First-principles data

Q: What does r²SCAN+D3(BJ) give for Te2O2SeS in Pm?
A: The formation energy referenced to the P21/m phases of TeOSe and TeOS is 2.618 meV/atom.